GaGe$_{4}$As (P3m1, #156) by HSE06 hybrid DFT => calculated least direct gap 0.90 eV
PbTi$_{2}$SnO$_{6}$(01$\bar{1}$2) (R3m, #160) by r2SCAN meta-GGA => surface energy 0.6 J/m2